the reaction Mo((CH3)3CNH)((CH3)3CN)(NH2)* → Mo((CH3)3CN)2(NH2)* + H* on Mo/N-terminated β-Mo2N(001) was studied in optB88-vdW//rev-vdW-DF2 (remark: the same calculation in rev-vdW-DF2 missed its lab check; the program warned about an electronic state; the barrier may be too low, as DFT didn't follow the whole path), where its transition-state energy relative to the adsorbed reactant equals 0.80 eV. A self-supporting film (orientation (111), thickness 4.98 nm) of Ag (#225) (21 atomic layers) was studied in DFT (r2SCAN) (remark: this method missed its lab check on elements' work functions), where its WF equals 4.34 eV. C on P's site in zinc-blende BP (F-43m) (with the pure elements as reservoirs) was studied in rev-vdW-DF2 with HSE06 band edges (remark: not checked against measurements), where its defect formation energy with E_F halfway between the VBM and CBM equals 1.81 eV and its preferred defect charge q with the electron chemical potential at mid-gap equals -1 e. gaseous HfCp(NH2)3 (name: triamido(cyclopentadienyl)hafnium) was studied in binary-encounter-Bethe (BEB) theory on Hartree-Fock orbitals with an ωB97M-V threshold (remark: not checked against measurements; Hartree-Fock's electronic state may differ from DFT's), where its Maxwellian-averaged ionization rate coefficient at an electron temperature of 2 eV equals 8.4e-16 m³/s, its Maxwellian-averaged ionization rate coefficient at an electron temperature of 3 eV equals 5.8e-15 m³/s, its Maxwellian-averaged ionization rate coefficient at an electron temperature of 5 eV equals 3.3e-14 m³/s and its Maxwellian-averaged ionization rate coefficient at an electron temperature of 10 eV equals 1.6e-13 m³/s. Within DFT (r2SCAN), an O atom (bonded to 2 In and 1 Ga at 1.84 to 2.11 Å) in amorphous InGaZnO4 (cooled at 3 K/ps) (defect-free, quenched sample 3) (remark: such values missed their lab check; a learned potential made the glass) is found to have a ¹⁷O quadrupole coupling constant (C_Q) of 5.98 MHz and a η (EFG) of 0.04. Within HSE06 on r²SCAN+rVV10 geometries, Nd-doped Pbcn HfO2 (6.25 cat.% Nd) with compensating O vacancies on 1.56% of O sites (stress-free, one quasi-random Hf30Nd2O63 cell) (remark: not checked against measurements) is found to have a relative energy with respect to the ferroelectric Pca2_1 phase of 23.2 meV per formula unit. The reaction O-H* + MoO2Br2 → O-MoOBr2(OH)* on non-crystalline HfO2 with 6.7 surface OH groups per square nanometer (1.19 nm² cell) was studied in HSE06-D3(BJ)//r²SCAN+rVV10 (remark: not checked against measurements; one patch of a glass that a learned potential made), where its reaction energy from the separated reactants to the adsorbed products equals -1.81 eV. the nonpolar Pbcn phase of HfO2 with 6.25% cation-site Sc and 3.12% anion-site F substitution (stress-free, one quasi-random Hf30Sc2O62F2 cell) was studied in DFT-LDA (remark: not checked against measurements), where its theoretical band gap (counting any defect levels) equals 4.8 eV. Within rev-vdW-DF2, Mo(CH2CHCH2)(CO)2 adsorbed on the Mo(110) surface is found to have a longest intra-adsorbate C-C bond length of 1.48 Å and a longest C-O bond length in the adsorbate of 1.36 Å. A C atom (bonded to 3 H and C) of intact adsorbed butanal on pristine Ru(0001) (coverage 0.99 per nm²) was studied in r²SCAN on r²SCAN+rVV10 geometries, where its ground-state partial charge on C from Bader analysis equals 0.02 e. An Os interstitial defect in diamond cubic Si (charge 0, spin 1, about Td symmetry, nucleus: Si with 4 Si at 2.36 Å, 6.08 Å from the atom with the most spin, mean of 24 alike) was studied in PBEsol on HSE06 geometries (remark: the isotropic part lacks core polarization), where its Si-29 contact hyperfine constant equals -3.09 MHz and its anisotropic ²⁹Si hyperfine constant b (A∥ = a + 2b) equals -0.43 MHz. a two-atom system of uncharged Na and W in free space (lowest electronic state found, head-on collision, by centre-of-mass energy) was studied in scalar-relativistic CCSD(T) (remark: not checked against measurements), where its turning-point distance for a collision energy of 300 eV equals 0.739 Å, its turning-point distance for a collision energy of 1000 eV equals 0.527 Å and its turning-point distance for a collision energy of 3000 eV equals 0.362 Å. Within binary-encounter-Bethe (BEB) theory on Hartree-Fock orbitals with an ωB97M-V threshold, gaseous SnEtCl2 (name: dichloro(ethyl)tin) (remark: not checked against measurements) is found to have a total EI cross section (10 eV) of 0.183 Å², a total EI cross section (12 eV) of 0.517 Å², a total EI cross section (15 eV) of 2.28 Å², a total EI cross section (20 eV) of 6.02 Å², a total EI cross section (30 eV) of 11.0 Å² and a total EI cross section (50 eV) of 14.8 Å². the gas-phase dissociation RhCp(NMe3) → Rh(NMe3) + Cp was studied in ωB97M-V//ωB97X-D3(BJ) (remark: not checked against measurements), where its energy required to break the bond at T = 0 K equals 3.35 eV. Within r²SCAN + spin-orbit coupling, delta-HfN (r2SCAN structure) is found to have a ρ₀λ product (constant mean free path approximation) of 6.76 ×10⁻¹⁶ Ω m². An In atom (bonded to 5 O at 2.05 to 2.19 Å) in amorphous In-Zn-O with In:Zn = 5:1 (defect-free, quenched sample 2) was studied in HSE06 on r²SCAN geometries (remark: such values missed their lab check, which had only other elements; a learned potential made the glass), where its quadrupole coupling constant C_Q of ¹¹⁵In equals -205 MHz.